First-principles data

| Crystal | System | Functional | Partial charge on Ti from IAO population analysis [e] | Average IAO charge per F ligand [e] | IAO group charge averaged over the hydroxide ligands [e] | sum of IAO atomic charges over the coordinated water molecule [e] | max q_IAO(H) [e] | Ti atomic spin density |
|---|---|---|---|---|---|---|---|---|
| [TiF2(OH)3(H2O)]²⁻ in aqueous solution | octahedral, one unpaired electron | ωB97M-V/SMD//B3LYP-D4 with no outer waters | 1.36 | -0.73 | -0.66 | 0.08 | 0.418 | 0.95 |